formula, symmetry, case, functional, remark, result
Au7Cu, "I4/mmm, no. 139", -, LDA (VWN), doubtful, electronic density of states near the Fermi level (within about 0.2 eV) 0.262 states/eV per atom
Fe5Co2Pt, "R3m, no. 160", +3% biaxial strain in the (0001) plane, HSE06, -, electronic density of states near the Fermi level (within about 0.2 eV) 0.261 states/eV per atom; spin polarization near the Fermi level -6.58 %; highest spin moment of any atom 3.398 Bohr magnetons; strain energy 24.34 meV/atom; half-trace of the in-plane stress tensor (compression negative) 9.936 GPa
PtAg3, "Pm-3m, no. 221", at 8 GPa, TPSS, "doubtful: the k-mesh, or the interpolation on it, may be too coarse", electronic density of states near the Fermi level (within about 0.2 eV) 0.295 states/eV per atom; Fermi velocity averaged over the Fermi surface 8.295 10⁵ m/s
Ti3S3Se2Te, P3m1, on the lattice of Mo3S3Se2Te, HLE17, -, electronic density of states near the Fermi level (within about 0.2 eV) 0.689 states/eV per atom
ZrNi2Si2, "I4/mmm, no. 139", +6.75% shear strain between [100] and [001], r²SCAN, -, electronic density of states near the Fermi level (within about 0.2 eV) 0.540 states/eV per atom; strain energy 20.16 meV/atom; σ_shear 7.093 GPa
Fe3PtNi2, P3m1, on the lattice of Ru3PtNi2, MS-PBEl, -, electronic density of states near the Fermi level (within about 0.2 eV) 1.011 states/eV per atom; spin polarization near the Fermi level -67.63 %; highest spin moment of any atom 2.935 Bohr magnetons
La3Ni4Ga2, "C2/m, no. 12", -1.6% biaxial strain in the (100) plane, rMS-RPBEl, -, electronic density of states near the Fermi level (within about 0.2 eV) 0.799 states/eV per atom
In2BSbAs2, "Imm2, no. 44", -, r²SCAN, -, electronic density of states near the Fermi level (within about 0.2 eV) 0.108 states/eV per atom
ZrTiSe3Te, "Cm, no. 8", -1% biaxial strain in the (100) plane, rev-vdW-DF2, -, electronic density of states near the Fermi level (within about 0.2 eV) 0.269 states/eV per atom; strain energy 1.861 meV/atom; half-trace of the in-plane stress tensor (compression negative) -1.136 GPa
CrCoCuCd, P4/nmm, on the lattice of CrCoCuIn, PBEsol, -, electronic density of states near the Fermi level (within about 0.2 eV) 1.241 states/eV per atom; spin polarization near the Fermi level 59.15 %; highest spin moment of any atom 2.400 Bohr magnetons
Nb2Co7, "C2/m, no. 12", +1.6% biaxial strain in the (100) plane, PBEsol+SOC, -, electronic density of states near the Fermi level (within about 0.2 eV) 1.404 states/eV per atom; highest spin moment of any atom 1.024 Bohr magnetons; largest magnitude of the atomic orbital moment μL 0.059 Bohr magnetons
Ti3PtSi4, "Pm, no. 6", -0.75% uniaxial strain along [001], LDA, -, electronic density of states near the Fermi level (within about 0.2 eV) 0.635 states/eV per atom